[PBEsol+D3(BJ)] Sn₅SiN₈ (Pm, monoclinic): mean atomic volume = 14.9 Å3/atom
[DFT-PBEsol] CdHg₆SeTe₄S₂ (Cm, monoclinic): mean atomic volume = 30.7 Å3/atom